Simulation summary

Calculations on an In atom (with a share of the trapped electrons; neighbours O at 2.14, 2.23 and 2.25 Å; nearest metal Zn at 2.67 Å; 2.87 Å from the defect) at an O vacancy holding one H (charge -1; as H on metal; the missing O was bonded to 1 In, 1 Ga and 1 Zn; nearest metals Zn at 1.8 Å, In at 2.4 Å, Ga at 2.8 Å, In at 2.9 Å and Zn at 3.0 Å) in amorphous InGaZnO4 of low density (5.53 g/cm³) with DFT (r2SCAN) (remark: not checked against measurements; a learned potential made the glass; metals trap two of the electrons, and in HSE06 such forms are almost never as stable as charge +1; includes a lasting rearrangement of the glass; without the cell's charged background, about 0.2 eV higher per unit of positive charge; with the core hole its sign may differ) yield an initial-state In 1s core-level binding energy shift relative to the In average in the defect-free film of -0.08 eV and an In 1s binding energy shift without final-state effects, relative to the same atom in the absence of the defect of -0.33 eV.